Calculated properties

When cubic Ni7Co (Fm-3m) (under biaxial strain of -1% in the (001) plane) is calculated with DFT-PBEsol, the crystal density is 9.487 g/cm^3, the average nearest-neighbor distance is 2.423 angstrom, the shortest Co nearest-neighbour distance is 2.423 angstrom, the longest center-to-vertex distance in the Co coordination polyhedron is 2.449 angstrom and the lattice strain Δd/d_0 of the (001) planes is 1.131 %.
We ran DFT-HSE06 on rhombohedral BeCs4AsP (R3m) and found that its volume per atom is 42.3 Å^3/atom.
We ran optPBE-vdW on tetragonal AlWNb2 (P4/mmm) (remark: without LO-TO splitting) and found that its highest-frequency Γ mode without LO–TO splitting is 296 1/cm.
When rhombohedral B3Al5As3Bi5 (R3m) (in the unit cell of B3Al5As3Sb5) is calculated with DFT-HSE06, the DOS within ~0.4 eV of E_F is 0.069 states/eV per atom.
When monoclinic Cu2Ni3Co3Nb4 (Pm) (under biaxial strain of +1.6% in the (001) plane, other dimensions fixed) is calculated with DFT-HSE06, the theoretical energy band gap is 0.00 eV.
When hexagonal Cu6NbTi2 (P6/mmm) (P = 4.5 GPa) is calculated with SCAN+rVV10, the volume per atom is 12.6 Å^3/atom.
When simple cubic Bi is calculated with LDA (VWN), the DOS within ~0.2 eV of E_F is 0.559 states/eV per atom and the mean Fermi velocity ⟨v_F⟩ is 16.61 10⁵ m/s.
When hexagonal TaTi2C (P6_3/mmc) is calculated with HSE03, the DOS within ~0.2 eV of E_F is 0.719 states/eV per atom.
We ran DFT-PBEsol on TiCr3C2N2 (C2/m) and found that its theoretical energy band gap is 0.00 eV.
When orthorhombic SnHgCu2Te4 (Ama2) is calculated with DFT-r2SCAN, the theoretical energy band gap is 0.00 eV.
When cubic NiPdScLi (F-43m) is calculated with DFT-PBEsol, the theoretical energy band gap is 0.00 eV.
When tetragonal TlAgNaPO4 (I-4) (in the unit cell of KNaTlPO4) is calculated with HSE06+BSE, the binding energy of the lowest zero-momentum exciton is 1.112 eV and the index of refraction n at a wavelength of 589 nm accounting for electron-hole attraction is 2.041.
When A15 AuV3 is calculated with PET-OMat-S (machine-learned potential), the polycrystalline shear modulus in the Voigt-Reuss-Hill approximation is 57.48 GPa, the polycrystalline Young's modulus (Hill) is 155.6 GPa, the elastic stiffness coefficient c11 is 327.8 GPa, the elastic stiffness coefficient c12 is 101.1 GPa, the elastic stiffness coefficient c44 is 35.15 GPa and the ν_VRH is 0.353.
We ran HSE03 on rhombohedral ZnNiCo2Sc4 (R-3m) and found that its theoretical energy band gap is 0.00 eV.
We ran r2SCAN+rVV10 on rhombohedral Cr2Ti3 (R-3m) (remark: doubtful: it includes the strain energy of another functional's geometry) and found that its formation energy from the elements is 0.11 eV per atom.
When hexagonal AlB2P3 (P6_3mc) is calculated with MS-B86bl, the theoretical energy band gap is 0.45 eV.